| Crystal | Symmetry | System | Functional | Result |
|---|---|---|---|---|
| Sc2CS | No. 115 | - | PET-OMat-S (machine-learned potential) | atomic volume 19.9 Å3/atom |
| K2ZrI4Br2 | No. 87 | - | PBEsol | atomic volume 38.2 Å3/atom |
| V6WPd | No. 139 | - | SevenNet-0 (machine-learned potential) | c44 7.88 GPa; Hill-averaged Poisson ratio 0.459; v_L (polycrystal) 5.011 km/s; aggregate shear-wave velocity V_S 1.384 km/s; Debye temperature derived from elastic moduli 195.0 K |
| C2H3CuClN | P21/m | - | r2SCAN+D3(BJ) | atomic volume 12.1 Å3/atom |
| W2Rh2CoAl5 | No. 1 | chemically ordered, Cm | r2SCAN | calculated energy gap 0.00 eV |
| Cr2CoGe | F-43m | - | SevenNet-0 (machine-learned potential) | atomic volume 12.0 Å3/atom |
| HfNi3 | No. 59 | - | AM05 | atomic volume 12.5 Å3/atom |
| monoclinic indium germanate | - | [001]–[010] shear strain: +3% | HSE06 | CBM effective mass 0.28 m₀ |
| tetragonal perovskite strontium molybdate(IV) | - | - | WC | average DOS within approximately ±0.4 eV of the Fermi level 0.372 states/eV per atom |
| VNi2Te6 | No. 12 | at 3 GPa | r2SCAN+D3(BJ) | net magnetic moment μ 0.22 μB/atom |
| TaWTi2C4 | No. 12 | - | PBEsol | mass per unit volume 10.33 g/cc; ⟨d_NN⟩ 2.159 Å; lattice parameter a 10.19 Å; b-axis length 3.066 Å; cell parameter along the c axis 5.312 Å; interaxial angle β in the conventional cell 100.0 deg |
| Mo2ZnC | No. 166 | - | PET-OMAD-S (machine-learned potential) | atomic volume 13.0 Å3/atom |